First-principles data

Calculations on F₂ on clean β-Si₃N₄(0001) (coverage 0.67 per nm², reacted: split into 2 × F (on Si), 1 F-F bond opened) with r²SCAN+rVV10 (remark: the surface is metastable, as it has a lower form) yield a shortest F_ads–Si_surf bond distance of 1.57 Å.